Computed values

Calculations on C2F4 adsorbed on silanol-terminated α-cristobalite SiO2(101), 4.9 single (non-geminal) silanols per nm² (intact molecule, surface coverage 0.61 nm^-2) with r²SCAN+rVV10 (remark: this method missed its lab check; at best metastable, as a reacted form is lower in r2SCAN+rVV10) yield an energy of adsorption, negative when adsorption is favorable of -0.35 eV.
Calculations on Ta(NtBu)(NEt2)3 adsorbed on Mo(110), with half a layer of O in threefold hollows (2×1) (coverage 0.55 per nm², intact) with vdW-DF2 (remark: not checked against measurements) yield an energy of adsorption, negative when adsorption is favorable of -0.87 eV.
With HSE06-D3//r²SCAN+rVV10, we obtain for SiH2(NHtBu)2 adsorbed on hydroxylated monoclinic HfO2(-111), with 2.3 terminal OH, 2.3 bridging OH and 2.3 H2O per nm² (coverage 0.76 per nm², intact) (remark: not checked against measurements) an energy of adsorption, negative when adsorption is favorable of -1.37 eV.
Calculations on adsorbed Ni(PF3)4 on hydroxylated alpha-Al2O3(0001), 15.3 bridging OH/nm² (intact molecule, surface coverage 0.73 nm^-2) with r²SCAN+rVV10 (remark: not checked against measurements) yield an energy of adsorption, negative when adsorption is favorable of -0.75 eV.
With RPA+rSE@PBEsol//r²SCAN+rVV10, we obtain for GaMe3 adsorbed on Si(100)-(2×1), with one H on each dimer atom (intact molecule, surface coverage 0.85 nm^-2) (remark: not checked against measurements; at best metastable, as a reacted form is lower in r2SCAN+rVV10) an energy of adsorption, negative when adsorption is favorable of -0.48 eV.
Calculations on TiCl4 on Ir(111) bearing a (2×2) quarter layer of O at fcc sites (intact molecule, surface coverage 0.98 nm^-2) with r²SCAN+rVV10 (remark: not checked against measurements) yield an energy of adsorption, negative when adsorption is favorable of -2.24 eV.
Calculations on O3 adsorbed on amorphous Si3N4 with 4.3 NH2 and 4.3 NH per nm² (coverage 0.86 per nm², intact) with HSE06-D3//r²SCAN+rVV10 (remark: not checked against measurements; one small patch, and a learned potential made the glass; the surface is metastable, as it has a lower form; at best metastable, as a reacted form is lower in r2SCAN+rVV10) yield an energy of adsorption, negative when adsorption is favorable of -1.35 eV.
Calculations on MeSO3H adsorbed on bare Ru(0001) (coverage 0.99 per nm², intact) with vdW-DF2 (remark: the same calculation in r2SCAN+rVV10 missed its lab check; at best metastable, as a reacted form is lower in r2SCAN+rVV10) yield an energy of adsorption, negative when adsorption is favorable of -0.57 eV.
Calculations on OH/InP(110), clean surface (intact molecule, surface coverage 0.68 nm^-2) with RPBE-D3//r²SCAN+rVV10 (remark: the same calculation in r2SCAN+rVV10 missed its lab check) yield an energy of adsorption, negative when adsorption is favorable of -2.02 eV.
Calculations on CO adsorbed at the fluorinated (-111) face of monoclinic ZrO2, 18.0 F per square nanometre (intact molecule, surface coverage 0.75 nm^-2) with HSE06-D3//r²SCAN+rVV10 (remark: not checked against measurements; the surface is metastable, as it has a lower form) yield an energy of adsorption, negative when adsorption is favorable of -0.37 eV.
With CCSD(T)-corrected RPA+rSE//r²SCAN+rVV10, we obtain for TiCl4 on H-terminated 4H-SiC(0001), all top-layer Si dangling bonds capped by H (intact molecule, surface coverage 1.02 nm^-2) (remark: not checked against measurements; the cluster correction is less sure than usual) an energy of adsorption, negative when adsorption is favorable of -0.30 eV.